{"formula": "Zr", "sg": "P63/mmc", "case": "interstitial N at the prismatic ⟨a⟩ edge dislocation, Burgers vector 1/3⟨11-20⟩, line along [0001], glide plane (1-100), one defect per 10.2 Å of line", "xc": "DFT-PBEsol", "N nearest-neighbour distance at the dislocation core [Å]": 2.20, "Löwdin Q(N), core site [e]": -0.64, "distance of the lowest-energy site from the dislocation core centre [Å]": 4.0, "excess Voronoi cell volume at its preferred segregation site in the solute-free core [%]": 3.5}